| crystal | symmetry | system | method | remark | net moment [μB per atom] |
|---|---|---|---|---|---|
| Rb2LiCrH6 | P-3m1 | - | MS2 | - | 0.3 |
| MnCo7 | Fm-3m | - | DFT-LDA | - | 1.3 |
| Co3Pt5 | Pmm2, #25 | - | r²SCAN | - | 1.0 |
| TiCoCuNi | F-43m, #216 | lattice fixed to that of TiCoCuAl | r²SCAN | doubtful | 0.3 |